Computed values

[DFT (r2SCAN)] Ta5NbIr2 (P-4m2): interband imaginary permittivity ε″ at 0.5 eV = 86, interband imaginary permittivity ε″ at 0.75 eV = 64, interband imaginary permittivity ε″ at 1 eV = 56, interband imaginary permittivity ε″ at 1.25 eV = 39, interband imaginary permittivity ε″ at 1.5 eV = 39, interband imaginary permittivity ε″ at 2 eV = 37
[DFT (r2SCAN)] CaAu2GaAl (I-4m2): interband imaginary permittivity ε″ at 3 eV = 7.2, interband imaginary permittivity ε″ at 5 eV = 5.6
[DFT (r2SCAN)] V3Cr3Ga2 (R32): density of states at the Fermi level = 0.45 per eV per atom
[DFT (r2SCAN)] rhombohedral AuNi₃Sc₄ (R3̄m, no. 166): calculated VBM–CBM gap = 0.00 eV
[DFT (r2SCAN)] tetragonal Sn₄GaCu₃La₂ (P4̄m2, no. 115): average volume per atom = 22.1 Å3/atom
[DFT (r2SCAN)] Li7B18Cl (Amm2): conduction-band density-of-states effective mass = 0.41 m_e, NC (300 K) = 6.6e+18 per cm³, gap to the next-higher conduction band = 0.67 eV, hole mass = 0.35 m_e, hole density-of-states effective mass = 0.44 m_e, effective valence band density of states (300 K) = 7.4e+18 per cm³
[DFT (r2SCAN)] hexagonal AlV₄MgC₂ (P6̄m2, no. 187): ΔHf = -0.44 eV/atom
[r2SCAN shifted to the HSE06 gap] orthorhombic ScFrF₄ (Cmcm, no. 63): RI at 589 nm (along a) = 1.49, b-axis refractive index at 589 nm = 1.52, nc(589 nm) = 1.48
[DFT (r2SCAN)] tetragonal Pd₁₂TiY₃ (P4/mmm, no. 123): average partial charge on yttrium by Bader partitioning = 1.73 e, average partial charge on titanium by Bader partitioning = 1.59 e, average partial charge on palladium by Bader partitioning = -0.56 e
[DFT (r2SCAN)] cubic Ba₆CmO₈ (Fm3̄m, no. 225): occupation n_5p per Ba atom = 5.9, VBM-referenced center of mass of the occupied Ba 5p partial DOS = -11.76 eV, Cm 6d orbital occupancy per atom = 1.5, mean energy of filled Cm 6d states referenced to the top of the valence band = -2.60 eV, Cm 5f orbital occupancy per atom = 6.9, mean energy of filled Cm 5f states referenced to the top of the valence band = -1.85 eV
[DFT (r2SCAN)] hexagonal Bi₂GaZr₆ (P6̄2m, no. 189): average Bader volume of Zr = 19.2 Å3, average Bader volume of Ga = 23.7 Å3, average Bader volume of Bi = 33.4 Å3
[r2SCAN+rVV10] C15H10O6Zn (P2/c): theoretical density = 1.90 g/cm³
[r2SCAN+U] trigonal PuCoRbCl₆ (P312, no. 149): calculated minimum direct band gap = 1.88 eV, calculated SOC-corrected band gap = 1.66 eV
[DFT (r2SCAN)] tetragonal In₄PtNi (P4/mmm, no. 123): minimum Ni–In interatomic distance = 2.68 angstrom, minimum Pt–In interatomic distance = 2.77 angstrom
[DFT (r2SCAN)] monoclinic PtSrP₂ (P2/m, no. 10): electric field gradient Vzz at Sr = 3.22 ×10²¹ V/m², Sr quadrupolar asymmetry parameter ηQ = 0.17, magnitude of e²qQ/h at the Sr site = 23.8 MHz, position of the highest-frequency peak in the strontium NQR spectrum = 3.95 MHz, electric field gradient Vzz at P = 7.41 ×10²¹ V/m², P quadrupolar asymmetry parameter ηQ = 0.42
[DFT (r2SCAN)] orthorhombic Ti₄C₂Se (Cmcm, no. 63): reflectance (λ = 450 nm) = 42 %, reflectance (λ = 550 nm) = 46 %, reflectance (λ = 633 nm) = 51 %, reflectance (λ = 650 nm) = 51 %
[hybrid DFT (HSE06)] rhombohedral CsSeF₆ (R3̄m, no. 166): calculated VBM–CBM gap = 1.79 eV
[DFT (r2SCAN)] Y2RhGe (P21/m): optical dielectric constant (real part, 633 nm) = -1.4, dielectric loss factor ε″ at 633 nm wavelength = 17
[r2SCAN+U+rVV10] orthorhombic MoCr₂O₈ (Cmm2, no. 35): largest spin magnetic moment in an atom-centered sphere = 0.78 μB, energy of the most stable non-altermagnetic spin configuration with respect to the most stable altermagnetic one = -8.1 meV per magnetic atom
[r2SCAN+rVV10] CsBa2US5 (Immm): minimum U–S interatomic distance = 2.58 angstrom, minimum Ba–S interatomic distance = 3.09 angstrom, minimum Cs–S interatomic distance = 3.84 angstrom
[r2SCAN+rVV10] trigonal ZnYCsCl₆ (P312, no. 149): average Bader volume of Cs = 38.9 Å3, average Bader volume of Y = 13.9 Å3, average Bader volume of Zn = 10.4 Å3, average Bader volume of Cl = 32.9 Å3
[DFT (r2SCAN)] cubic Cr₄CuGeS₈ (F4̄3m, no. 216): wavelength at the reflectance minimum = 640 nm, reflectivity at the dip = 32 %
[DFT (r2SCAN)] orthorhombic Pt₃Ni (Pmmm, no. 47): interband imaginary permittivity ε″ at 0.5 eV = 93, interband imaginary permittivity ε″ at 0.75 eV = 60, interband imaginary permittivity ε″ at 1 eV = 46, interband imaginary permittivity ε″ at 1.25 eV = 40, interband imaginary permittivity ε″ at 1.5 eV = 32, interband imaginary permittivity ε″ at 2 eV = 25
[hybrid DFT (HSE06)] monoclinic manganese(IV) carbonate (Mn(CO₃)₂) (P2₁/c, no. 14): calculated minimum direct band gap = 3.02 eV